First-principles data

* Au2Ag4InSn3 (Amm2): PET-OMat-S (machine-learned potential) (remark: doubtful: the cell and its end members may not have kept one structure) energy of mixing from AuAg2In2 and AuAg2Sn2 in the I4mm structure 9.857 meV/atom